| Crystal | Case | Method | Remark | Result |
|---|---|---|---|---|
| the reaction Ru(dmbd)(CO)3* → Ru(dmbd)(CO)2* + CO* on Ru(0001) precovered with 7.5 H per nm² | 1.59 nm² cell, dmbd: 2,3-dimethylbutadiene | rev-vdW-DF2 | this method missed its lab check on clean surfaces' barriers; a ligand is bound by another atom than usual | ETS − EIS, with the adsorbed reactant as initial state 0.24 eV |
| elementary step CHCHO* + * → C2H2* + O* on Rh(211) | - | rev-vdW-DF2 | this method missed its lab check | ETS − EIS, with the adsorbed reactant as initial state 0.65 eV |
| the reaction Ni(tmeda)Cl* → NiCl* + tmeda* on Si-terminated NiSi2(111) | tmeda: tetramethylethylenediamine | RPBE//rev-vdW-DF2 | the barrier may be far too high, as the path may not begin at the reactant's lowest pose | ETS − EIS, with the adsorbed reactant as initial state 0.75 eV |
| Al(N(CH3)2)2* → Al(N(CH3)2)* + N(CH3)2* on the Al/Sc-terminated Al3Sc(111) surface | - | RPBE//rev-vdW-DF2 | - | ETS − EIS, with the adsorbed reactant as initial state 0.59 eV |
| reaction SiHOC(CH3)(CHC(CH3)(O))* → acac* + SiH* on Ni/Si-terminated NiSi(010) (axes b < a < c) | acac: acetylacetonate | RPBE//rev-vdW-DF2 | - | ETS − EIS, with the adsorbed reactant as initial state 0.07 eV |
| MoBr4(ads) → MoBr3(ads) + Br(ads) on tetragonal MoSi2(110) (Mo/Si termination) | - | RPBE//rev-vdW-DF2 | - | ETS − EIS, with the adsorbed reactant as initial state 0.43 eV; transition-state energy relative to the gas-phase reactant -2.94 eV |
| reaction Co(acac)3* → Co(CH3C(O)CHC(CH2)O)(acac)2* + H* on Co/Si-terminated CoSi(100) | acac: acetylacetonate | RPBE//rev-vdW-DF2 | the reactant is unbound in this method, so this means little | ETS − EIS, with the adsorbed reactant as initial state 1.01 eV |
| the reaction CH3NCH2* → CH3NCH* + H* on N/Ti-terminated TiN(100) | - | optB88-vdW//rev-vdW-DF2 | the same calculation in rev-vdW-DF2 missed its lab check | ETS − EIS, with the adsorbed reactant as initial state 1.19 eV; transition-state energy relative to the gas-phase reactant 0.06 eV |
| the reaction CH2C(O)CHC(CH2)O* → CH2C(O)CHC(CH)O* + H* on Mo(321) | - | optB88-vdW//rev-vdW-DF2 | the same calculation in rev-vdW-DF2 missed its lab check | ETS − EIS, with the adsorbed reactant as initial state 0.58 eV |
| elementary step CHCH(CH)O* + * → CHCH(C)O* + H* on Ir(211) | - | optB88-vdW//rev-vdW-DF2 | the same calculation in rev-vdW-DF2 missed its lab check | ETS − EIS, with the adsorbed reactant as initial state 0.83 eV |
| H loss from CHCHCCHCHC* to give CCHCHCCHC* and H* on Si-terminated C49-TiSi2(021) (a axis shortest, b axis longest) | - | RPBE//rev-vdW-DF2 | the surface itself rearranges | ETS − EIS, with the adsorbed reactant as initial state 0.75 eV |
| CH3NH2* → CH3NH* + H* on the Si-terminated TaSi2(10-12) surface | - | r2SCAN+rVV10//rev-vdW-DF2 | the same calculation in rev-vdW-DF2 missed its lab check | ETS − EIS, with the adsorbed reactant as initial state 0.96 eV; transition-state energy relative to the gas-phase reactant -0.17 eV |
| CH3CHCH2* → CH3CHCH* + H* on the Si-terminated CoSi2(111) surface | - | r2SCAN+rVV10//rev-vdW-DF2 | the same calculation in rev-vdW-DF2 missed its lab check; the saddle has no imaginary mode on a rigid slab | ETS − EIS, with the adsorbed reactant as initial state 0.74 eV; transition-state energy relative to the gas-phase reactant -0.22 eV |
| the reaction Al(CH3)2ClF* → Al(CH3)2Cl* + F* on Al/Rh-terminated RhAl(110) | - | optB88-vdW//rev-vdW-DF2 | the same calculation in rev-vdW-DF2 missed its lab check; only an estimate, as no saddle converged | ETS − EIS, with the adsorbed reactant as initial state 1.03 eV |
| CH3C(CH)OH* → CH3C(CH)O* + H* step on the Si-terminated RhSi(011) slab (MnP prototype, axes b < a < c) | - | rev-vdW-DF2 | this method missed its lab check | ETS − EIS, with the adsorbed reactant as initial state 0.47 eV |
| reaction Mo((CH3)3CN)2(N(CH3)2)* → Mo((CH3)3CN)(N(CH3)2)* + (CH3)3CN* on Mo/N-terminated β-Mo2N(001) | - | r2SCAN+rVV10//rev-vdW-DF2 | the same calculation in rev-vdW-DF2 missed its lab check; the program warned about an electronic state; the barrier may be too low, as DFT didn't follow the whole path | ETS − EIS, with the adsorbed reactant as initial state 1.07 eV |
| the reaction SiH2N(CH3)2* → N(CH3)2* + SiH2* on Ni-terminated δ-Ni2Si(100) (axes b < a < c) | - | optB88-vdW//rev-vdW-DF2 | the same calculation in rev-vdW-DF2 missed its lab check | ETS − EIS, with the adsorbed reactant as initial state 1.20 eV |
| elementary step Ta(NH)Br* → TaNBr* + H* on the N-terminated (10-11) surface of ε-phase TaN | - | rev-vdW-DF2 | this method missed its lab check | ETS − EIS, with the adsorbed reactant as initial state 0.77 eV |
| loss of one H atom from adsorbed CH3N(CH2)CH2 to the Al/Ir-terminated IrAl(110) surface, leaving CH3N(CH)CH2* and H* | - | r2SCAN+rVV10//rev-vdW-DF2 | the same calculation in rev-vdW-DF2 missed its lab check | ETS − EIS, with the adsorbed reactant as initial state 0.95 eV |